trigonal Ta2N [P-31m, no. 162], B hopping between interstitial positions, ground state B on a N site with the N kicked out, highest saddle point for in-plane migration in (001), B coordinated by 6 Ta
functional: r²SCAN
shortest B-Ta distance: 2.00 Å
distance of B from the nearest ideal Ta site: 1.50 Å
length of B's hop: 3.06 Å